First-principles data

[r2SCAN on HSE06 geometries] alpha-Al2O3 (R-3c, no. 167), arsenic substitutional on aluminum, charge -1, spin 1/2, about C3 symmetry, nucleus: Al with 6 O at 1.89 to 1.95 Å, 3.11 Å from the atom with the most spin (remark: the isotropic part lacks core polarization): ²⁷Al isotropic hyperfine coupling constant = -2.34 MHz, ²⁷Al anisotropic hyperfine constant b (A∥ = a + 2b) = 0.56 MHz
[r2SCAN on HSE06 geometries] wurtzite AlN (P6_3mc, no. 186), complex of hydrogen in an interstitial position and an aluminum vacancy, charge +1, spin 3/2, about Cs symmetry, nucleus: Al with 4 N at 1.87 to 1.89 Å, 1.89 Å from the atom with the most spin (remark: a state with opposed spins is lower; the ground state is unsure; the isotropic part lacks core polarization): ²⁷Al isotropic hyperfine coupling constant = -9.73 MHz, ²⁷Al anisotropic hyperfine constant b (A∥ = a + 2b) = 0.29 MHz
[PBEsol on HSE06 geometries] monoclinic HfO2, complex of hydrogen in an interstitial position and an aluminum substitutional on hafnium, charge -1, spin 1/2, about C1 symmetry, nucleus: Al with 6 O at 1.87 to 2.13 Å, part of the defect, 4.24 Å from the atom with the most spin (remark: this charge is never the stable one; the isotropic part lacks core polarization): ²⁷Al isotropic hyperfine coupling constant = 0.40 MHz, ²⁷Al anisotropic hyperfine constant b (A∥ = a + 2b) = 0.09 MHz
[DD-PBE0 on HSE06 geometries] wurtzite ZnO (P6_3mc, no. 186), complex of a zinc vacancy and an aluminum substitutional on zinc, charge +1, spin 1, about Cs symmetry, nucleus: Al with 4 O at 1.73 to 1.81 Å, part of the defect, 4.8 Å from the atom with the most spin (remark: the isotropic part lacks core polarization): ²⁷Al isotropic hyperfine coupling constant = -0.24 MHz, ²⁷Al anisotropic hyperfine constant b (A∥ = a + 2b) = 0.14 MHz